Mg2InPN4 (Pmn21, no. 31) | MS-B86bl | CBM effective mass: 0.28 m₀
Bi2S2Se, As substituting for Se in a sheet, 1 in 7 | HSE06 hybrid DFT | ionization energy: 6.6 eV
L12 PtNi3 | r2SCAN+rVV10 | D(E) averaged from about 0.4 eV below to about 0.4 eV above E_F: 1.124 states/eV per atom | spin polarization near the Fermi level: -72.16 % | largest local magnetic moment (spin contribution): 0.894 μ_B
In7GaTe3Se5 (P3m1, no. 156), neutral V(Se) (site 1 of 5), 48-atom simulation cell | rVV10 | calculated gap between the highest occupied and lowest unoccupied levels: 0.192 eV
Sr3Lu4O9 (R32, no. 155) | GGA-PBEsol | mean atomic volume: 15 A^3/atom
TiCo6Al5 (Cmmm), (010) surface, 12.0 Å film | HSE06 hybrid DFT | WF: 4.9 eV
Pt4Ni5 (I4/mmm), (100) surface, 3.9 Å film | r2SCAN meta-GGA (remark: doubtful) | magnetization M: 0.7 Bohr magnetons per atom
Mg2LaSnGe (I4mm, no. 107) | HSE06 hybrid DFT | calculated energy band gap: 0.0 eV
(110) Ca4AuSnN2 surface (Amm2, no. 38), 7.1 Å thick film | GGA-PBEsol | D(E) averaged from about 0.2 eV below to about 0.2 eV above E_F: 0.464 states/eV per atom
rhombohedral BiFeO3 (R3c), Hf substituting for Bi, 1 in 6 | HSE12 | total magnetic moment per cell: 1 μ_B
LaAuSn (P63mc) | HSE03 | calculated energy band gap: 0.0 eV
Ti3Mo3Ge2Si (P31m, no. 157), neutral V(Ge), 27-atom simulation cell | DFT-LDA | D(E) averaged from about 0.4 eV below to about 0.4 eV above E_F: 0.742 states/eV per atom
SbSe (P-3m1, no. 164) | r2SCAN+D3(BJ) | lattice parameter along the a axis: 4.078 angstrom | lattice parameter c: 23.14 angstrom
ScGe3 (Cmcm, no. 63), neutral V(Ge) (site 2 of 3), supercell of 32 atoms, under germanium-rich conditions | PET-OMat-S (machine-learned potential) | ΔE_f: 0.9 eV
6R-tantalum disulphide (R3m, no. 160), Pb(Ta) (site 2 of 2), substituted fraction x = 1/8 | r2SCAN+rVV10 | lattice parameter along the a axis: 3.422 angstrom | mean dopant-site bond length (CN = 6): 2.725 angstrom | per-atom volume change ΔV/V_0: 4.879 %
SrNi4Cu8 (I4/mmm, no. 139), Co(Cu) (9-fold site), with 3.12% cobalt | r2SCAN meta-GGA | lattice parameter along the a axis: 8.427 angstrom | lattice parameter c: 4.723 angstrom | mean dopant-site bond length (CN = 9): 2.532 angstrom | per-atom volume change ΔV/V_0: 0.003 %
Zr2TaSe6 (C2/m, no. 12) | r2SCAN+D3(BJ) | calculated energy band gap: 0.0 eV
uranium monoarsenide (Fm-3m, no. 225), Si(As), substituted fraction x = 1/16 | DFT-LDA (remark: doubtful: it includes the strain energy of another functional's geometry) | substitution energy E_sub: 1.5 eV
(100) Fe2Pd8Ag surface (C2/m, no. 12), 19.8 Å thick film | HSE12 (remark: doubtful: the cells may be in different spin or electronic states, so their differences needn't come from the stated change) | WF: 4.4 eV
Sn5S6Se4, Cl(S) (site 2 of 3) in a sheet, substituted fraction x = 1/12 | r2SCAN meta-GGA | lattice parameter along the a axis: 3.758 angstrom | unit cell dimension b: 32.41 angstrom | distance between the outermost atomic planes: 3.371 angstrom | mean dopant-site bond length (CN = 3): 2.782 angstrom | per-atom area change ΔA/A_0: 0.711 %
(010) ReFeP surface (Pnma, no. 62), 7.5 Å thick film | GGA-PBEsol | D(E) averaged from about 0.2 eV below to about 0.2 eV above E_F: 0.883 states/eV per atom | spin polarization near the Fermi level: -18.37 % | largest local magnetic moment (spin contribution): 1.598 μ_B
chalcopyrite copper indium ditelluride, Si(Cu), substituted fraction x = 1/8 | PET-OMat-S (machine-learned potential) | substitution energy E_sub: 2.1 eV
(0001) Mn2Fe4Ni surface (R-3m, no. 166), 13.9 Å thick film | GGA-PBEsol | WF: 5.4 eV
K2TaRuO6 (Fm-3m, no. 225), Mo(Ta), substituted fraction x = 1/4 | r2SCAN meta-GGA (remark: not the ground state; doubtful) | substitution energy E_sub: 2.7 eV
In4Al3P6Sb (P1), Ge substituting for P (site 1 of 6), 1 in 12 | DFT-LDA (remark: doubtful: it includes the strain energy of another functional's geometry) | substitution energy E_sub: 1.6 eV
(001) ScAsSe surface (Pnma, no. 62), 13.6 Å thick film | HSE06 hybrid DFT | calculated minimum vertical band gap: 1.125 eV
Ru2PtGa3, (010) film, about 13 Å thick ({110} on the underlying cubic axes), with Fe for the outermost Ru | rMS-RPBEl | WF: 4.4 eV
Ni3Pt5Pd6Al2 (C2, no. 5) | HSE06 hybrid DFT | spin polarization near the Fermi level: -29.96 % | largest local magnetic moment (spin contribution): 1.409 μ_B
wolframite-type gallium orthoniobate, Ta(Nb), substituted fraction x = 1/8 | DFT-LDA | calculated widest DOS gap near the Fermi level E_F: 3.110 eV | calculated gap between the highest occupied and lowest unoccupied levels: 3.110 eV
AgPS (Pnma, no. 62), Te(S), substituted fraction x = 1/8 | GGA-PBEsol | D(E) averaged from about 0.4 eV below to about 0.4 eV above E_F: 0.114 states/eV per atom
La2Fe2Al2C (C2/m, no. 12), K(La), substituted fraction x = 1/8 | GGA-PBEsol | D(E) averaged from about 0.4 eV below to about 0.4 eV above E_F: 0.765 states/eV per atom
GeSi3C (R-3m, no. 166) | MS0 | D(E) averaged from about 0.4 eV below to about 0.4 eV above E_F: 0.041 states/eV per atom